Calculated properties

| crystal | symmetry | case | theory | remark | W_sep(with Cu) − W_sep(pure) per Cu atom for rigid cleavage [eV] | theoretical cohesive strength for rigid-block separation [GPa] | relative change in cohesive strength (peak traction) vs. the pure crystal [%] |
|---|---|---|---|---|---|---|---|
| GaN | No. 186 | brittle cleavage on a (10-10) plane containing an interstitial copper layer, wurtzite phase, Cu areal density 1.51 nm⁻², i.e. 1 per 4 in-plane primitive cells, no net charge, cleavage between atomic layers separated by 1.84 Å, mixed Ga/N termination on each side | r²SCAN | not checked against measurements | -3.63 | 30.9 | -17.3 |